Computed values

crystal & symmetry & method & result \\
\hline
Cs2SnAs2Se9 & P21 & r²SCAN + SOC & hole-band spin splitting 0.00 meV; CB spin splitting 0.00 meV \\
Sr3MgH8 & P63mc & r²SCAN + SOC & bandgap (r2SCAN, SOC included) 3.52 eV \\